{"formula": "wurtzite GaN co-doped with Ca (25% of cation sites) and Ge (25% of cation sites)", "case": "zero stress, one Ga24Ca12Ge12N48 special quasirandom structure (SQS)", "xc": "r2SCAN+rVV10", "mean Bader charge of Ga [e]": 1.64, "mean Bader charge of Ca [e]": 1.46, "mean Bader charge of Ge [e]": 2.01, "mean Bader charge of N [e]": -1.68}
{"formula": "sphalerite-structure GaN:Nd (33.3 at.% of cations)", "case": "zero stress, one Ga32Nd16N48 special quasirandom structure (SQS)", "xc": "r2SCAN+rVV10", "mean Bader charge of Ga [e]": 1.59, "mean Bader charge of Nd [e]": 1.84, "mean Bader charge of N [e]": -1.68}
{"formula": "layered hexagonal Ga0.75Sc0.25N doped with 16.7 cat% La, held flat", "case": "zero stress, one Ga28Sc12La8N48 special quasirandom structure (SQS)", "xc": "r2SCAN+rVV10", "mean Bader charge of Ga [e]": 1.60, "mean Bader charge of La [e]": 1.82, "mean Bader charge of Sc [e]": 1.90, "mean Bader charge of N [e]": -1.71}
{"formula": "Ca-Ta codoped zincblende GaN with 8.33% and 4.17% of the cations replaced, respectively", "case": "zero stress, one Ga42Ca4Ta2N48 special quasirandom structure (SQS)", "xc": "r2SCAN+rVV10", "mean Bader charge of Ga [e]": 1.64, "mean Bader charge of Ta [e]": 2.49, "mean Bader charge of Ca [e]": 1.44, "mean Bader charge of N [e]": -1.66}